Computed values

Within DFT (r2SCAN), naquite (FeSi) is found to have a computed band-gap energy of 0.32 eV. As measured, it has a band gap of 0.05 eV (B20, at low temperature, approximate).
CoPt2NiSi2 (space group R3m) was studied in DFT (PBE), where its lattice constant a equals 3.850 Å, its lattice parameter c equals 19.56 Å, its volumetric mass density equals 11.19 g cm⁻³, its mean nearest-neighbour (NN) spacing equals 2.308 Å and its shortest interatomic distance equals 2.257 Å.
Within DFT (r2SCAN), the neutral F<sub>i</sub> defect in Sn<sub>3</sub>TiO<sub>8</sub> (space group C222) (supercell of 36 atoms) is found to have a cell spin magnetic moment of 1 Bohr magnetons and a largest local spin magnetic moment μ<sub>spin</sub> of 0.658 Bohr magnetons.
A 2D slab of AgNO<sub>2</sub> (space group Imm2) (3L) was studied in r²SCAN+D3(BJ), where its conduction band minimum below the vacuum level equals 5.37 eV.
A (0001) slab of beta-Si<sub>3</sub>N<sub>4</sub> (film 5.9 angstroms in thickness) was studied in LAK, where its conduction band minimum below the vacuum level equals 3.59 eV. Experiment gives Si3N4 (amorphous) an electron affinity of 2.1 eV.
Cs3K3ZnSe4 (space group P63mc) was studied in DFT (PBEsol) (remark: doubtful: it includes the strain energy of another functional's geometry), where its alloy formation enthalpy from the P63mc parent compounds K<sub>6</sub>ZnSe<sub>4</sub> and Cs<sub>6</sub>ZnSe<sub>4</sub> equals 18.41 meV per atom.
Within HSE06@PBE, NbLuO<sub>4</sub> (space group P2/c) is found to have a computed band-gap energy of 5.45 eV.
The (100) surface of ZrTi4N5 (space group C2/m) (17.5 Å film) was studied in DFT (PBEsol), where its mean nearest-neighbour (NN) spacing equals 2.039 Å, its film thickness (nucleus to nucleus) equals 16.31 Å and its shortest interatomic distance equals 1.887 Å.
A 2D slab of BiSbTe<sub>3</sub> (space group R3m) (3L) was studied in HSE06@PBE (remark: doubtful), where its conduction band minimum below the vacuum level equals 4.29 eV.
Within PET-OMAD-S+D3(BJ) (machine-learned potential), Al<sub>4</sub>AsPSb<sub>2</sub> (space group Pm) is found to have a polycrystalline shear modulus in the Voigt-Reuss-Hill approximation of 32.37 GPa, an E<sub>Hill</sub> of 83.41 GPa, a Γ-point frequency of the computational cell's topmost phonon branch of 415.7 cm⁻¹, an alloy formation enthalpy from the Pmn21 parent compounds Al<sub>2</sub>AsSb and Al<sub>2</sub>PSb of 1.181 meV per atom, a ν (Hill average) of 0.288 and a H<sub>V</sub> (empirical estimate) of 4.888 GPa.
Within DFT (PBEsol), Al<sub>12</sub>MoWTaZr (space group Pmm2) is found to have a mean nearest-neighbour (NN) distance of zirconium for a coordination number of 12 of 2.846 Å.
Co<sub>2</sub>CdSb<sub>2</sub>P<sub>6</sub>O<sub>24</sub> (space group R-3) was studied in PET-OMat-S (machine-learned potential), where its elastic stiffness constant C<sub>44</sub> equals 41.66 GPa, its Γ-point frequency of the computational cell's topmost phonon branch equals 1165 cm⁻¹, its ν (Hill average) equals 0.245, its longitudinal sound velocity v<sub>l</sub> (polycrystalline) equals 5.823 km/s, its polycrystalline shear wave velocity equals 3.382 km/s and its elastic Debye temperature θ<sub>D</sub> equals 475.2 K.
Within DFT (PBEsol), Zn<sub>2</sub>SeTe (space group P3m1) (at a (0001) biaxial strain of +3%) is found to have a lattice constant a of 4.250 Å and a lattice parameter c of 6.670 Å.
A (110) slab of Pt (film 7.0 angstroms in thickness) was studied in MACE-MPA-0 (machine-learned potential), where its surface formation energy equals 1.97 J/m2. In the lab, Pt (Fm-3m) shows a mean surface energy of 2.28 J/m² (polycrystal).
A (001) thin film of Cu<sub>2</sub>S (thickness of about 8 Å, with substitution of the outermost Cu by Au) was studied in DFT (PBEsol), where its computed minimum direct band gap equals 0.860 eV.
A (11-20) slab of Mg<sub>2</sub>SSe (space group R3m) (film 6.1 angstroms in thickness) was studied in HSE06@PBE, where its computed minimum direct band gap equals 3.828 eV.